{"compound": "LuTi2Se4", "space_group": "C2/m", "system": "j: 0.5, double counting: fixed, kelvin: 600", "method": "PBEsol+DMFT at 600 K with J = 0.5 eV and a fixed double counting, paramagnetic", "band gap of the paramagnetic state from DMFT [eV]": 0.0, "DMFT quasiparticle mass enhancement m*/mb": 1.8, "linear specific-heat coefficient γ (DMFT, per f.u.) [mJ/(mol K²)]": 32.5, "largest persistent on-site moment along one axis in the paramagnetic DMFT solution [μ_B]": 0.7, "largest single-axis instantaneous local moment from dynamical mean-field theory [μ_B]": 1.66}
{"compound": "V2Bi", "space_group": "I4/mmm", "system": "double counting: fixed, kelvin: 600", "method": "PBEsol+DMFT at 600 K with a fixed double counting, paramagnetic", "band gap of the paramagnetic state from DMFT [eV]": 0.0, "DMFT quasiparticle mass enhancement m*/mb": 1.7, "linear specific-heat coefficient γ (DMFT, per f.u.) [mJ/(mol K²)]": 8.0, "largest persistent on-site moment along one axis in the paramagnetic DMFT solution [μ_B]": 0.8, "largest single-axis instantaneous local moment from dynamical mean-field theory [μ_B]": 2.14}
{"compound": "NiPdAs", "space_group": "P-62m", "method": "PBEsol+DMFT at 600 K with a fixed double counting, paramagnetic", "band gap of the paramagnetic state from DMFT [eV]": 0.0, "DMFT quasiparticle mass enhancement m*/mb": 1.2, "linear specific-heat coefficient γ (DMFT, per f.u.) [mJ/(mol K²)]": 5.0, "largest single-axis instantaneous local moment from dynamical mean-field theory [μ_B]": 0.99, "largest persistent on-site moment along one axis in the paramagnetic DMFT solution [μ_B]": 0.1}
{"compound": "Fe3Rh", "space_group": "Fm-3m", "system": "double counting: fixed, kelvin: 1200", "method": "PBEsol+DMFT at 1200 K with a fixed double counting, paramagnetic", "band gap of the paramagnetic state from DMFT [eV]": 0.0, "largest persistent on-site moment along one axis in the paramagnetic DMFT solution [μ_B]": 2.5, "largest single-axis instantaneous local moment from dynamical mean-field theory [μ_B]": 2.73}
{"compound": "Co8Ni3Cu3", "space_group": "P4/mmm", "system": "u: 7.3, double counting: fixed, kelvin: 600", "method": "PBEsol+DMFT at 600 K with U = 7.3 eV and a fixed double counting, paramagnetic", "band gap of the paramagnetic state from DMFT [eV]": 0.0, "DMFT quasiparticle mass enhancement m*/mb": 2.4, "linear specific-heat coefficient γ (DMFT, per f.u.) [mJ/(mol K²)]": 232.4, "largest persistent on-site moment along one axis in the paramagnetic DMFT solution [μ_B]": 1.0, "largest single-axis instantaneous local moment from dynamical mean-field theory [μ_B]": 1.67}
{"compound": "K2ScCrO4", "space_group": "R-3m", "system": "double counting: following, kelvin: 600", "method": "PBEsol+DMFT at 600 K, paramagnetic", "band gap of the paramagnetic state from DMFT [eV]": 2.9, "largest persistent on-site moment along one axis in the paramagnetic DMFT solution [μ_B]": 3.0, "largest single-axis instantaneous local moment from dynamical mean-field theory [μ_B]": 3.10}
{"compound": "VTe2", "space_group": "R3m", "system": "double counting: fixed, kelvin: 600", "method": "PBEsol+DMFT at 600 K with a fixed double counting, paramagnetic", "band gap of the paramagnetic state from DMFT [eV]": 0.0, "DMFT quasiparticle mass enhancement m*/mb": 1.9, "linear specific-heat coefficient γ (DMFT, per f.u.) [mJ/(mol K²)]": 21.2, "largest persistent on-site moment along one axis in the paramagnetic DMFT solution [μ_B]": 0.8, "largest single-axis instantaneous local moment from dynamical mean-field theory [μ_B]": 2.02}
{"compound": "Y3FeO6", "space_group": "Amm2", "system": "double counting: following, kelvin: 600", "method": "PBEsol+DMFT at 600 K, paramagnetic", "band gap of the paramagnetic state from DMFT [eV]": 4.1, "largest persistent on-site moment along one axis in the paramagnetic DMFT solution [μ_B]": 4.7, "largest single-axis instantaneous local moment from dynamical mean-field theory [μ_B]": 4.69}
{"compound": "CaFe2Ni3", "space_group": "P6/mmm", "system": "double counting: fixed, kelvin: 600", "method": "PBEsol+DMFT at 600 K with a fixed double counting, paramagnetic", "band gap of the paramagnetic state from DMFT [eV]": 0.0, "largest persistent on-site moment along one axis in the paramagnetic DMFT solution [μ_B]": 2.37, "largest single-axis instantaneous local moment from dynamical mean-field theory [μ_B]": 2.61}
{"compound": "LaCoSb2", "space_group": "P4/nmm", "system": "double counting: fixed, kelvin: 600", "method": "PBEsol+DMFT at 600 K with a fixed double counting, paramagnetic", "band gap of the paramagnetic state from DMFT [eV]": 0.0, "DMFT quasiparticle mass enhancement m*/mb": 2.2, "linear specific-heat coefficient γ (DMFT, per f.u.) [mJ/(mol K²)]": 22.5, "largest persistent on-site moment along one axis in the paramagnetic DMFT solution [μ_B]": 0.7, "largest single-axis instantaneous local moment from dynamical mean-field theory [μ_B]": 1.51}
{"compound": "ScMnSb", "space_group": "P-62m", "system": "double counting: fixed, kelvin: 600", "method": "PBEsol+DMFT at 600 K with a fixed double counting, paramagnetic", "band gap of the paramagnetic state from DMFT [eV]": 0.0, "largest persistent on-site moment along one axis in the paramagnetic DMFT solution [μ_B]": 3.2, "largest single-axis instantaneous local moment from dynamical mean-field theory [μ_B]": 3.40}
{"compound": "ScNbFeSi2", "space_group": "C2/m", "system": "double counting: fixed, kelvin: 600", "method": "PBEsol+DMFT at 600 K with a fixed double counting, paramagnetic", "band gap of the paramagnetic state from DMFT [eV]": 0.0, "DMFT quasiparticle mass enhancement m*/mb": 1.2, "linear specific-heat coefficient γ (DMFT, per f.u.) [mJ/(mol K²)]": 7.3, "largest persistent on-site moment along one axis in the paramagnetic DMFT solution [μ_B]": 0.3, "largest single-axis instantaneous local moment from dynamical mean-field theory [μ_B]": 1.74}